Calculated properties

| compound | space group | case | theory | remark | surface energy [J/m2] |
|---|---|---|---|---|---|
| InGa2P2Sb | Imm2 | (010) surface, 6.2 Å film | r2SCAN+rVV10 | - | 0.8 |
| VMoSi (vanadium molybdenum silicide) | P-62m | (10-10) slab, 5.7 Å film | r2SCAN | - | 2.6 |
| CsClF6 (11-20) surface | R-3m | 8.6 Å film | PBEsol+D3 | doubtful: it includes the strain energy of another functional's geometry | 0.3 |
| La-Nb-Al compound LaNb2Al4 | I4/mmm | (100) slab, 3.5 Å film | PET-MAD-S 1.6 (machine-learned potential) | - | 1.7 |